First-principles data

Calculations on [Cu(HO2)(H2O)4]⁺(aq) (square pyramidal, doublet, ligand bound by 1 O, protonated at O; ligand, in any protonation state: peroxide) with B3LYP-D4/C-PCM with 12 explicit outer waters yield a mean bond length from Cu to the ligand's O of 1.952 Å, a mean bond length from Cu to water of 2.104 Å, a number of hydrogen bonds donated to the outer waters of 8 and a number of hydrogen bonds accepted from the outer waters of 3.
With B3LYP-D4/C-PCM with 12 explicit outer waters, we obtain for the water-solvated [Cu(H3SiO4)(OH)(H2O)3] complex (square pyramidal, doublet, ligand bound by 1 O, protonated at O ×3; ligand, in any protonation state: silicate) a mean bond length from Cu to the ligand's O of 1.998 Å, a mean bond length from Cu to hydroxide of 1.939 Å, a mean bond length from Cu to water of 2.175 Å, a number of hydrogen bonds donated to the outer waters of 7 and a number of hydrogen bonds accepted from the outer waters of 5.